intermetallic Ag2CuIn [No. 119]; DFT-PBEsol; formation energy per atom 0.01 eV per atom
HfTi2CN2 [No. 156]; PET-OMat-S (machine-learned potential); formation energy per atom -1.50 eV per atom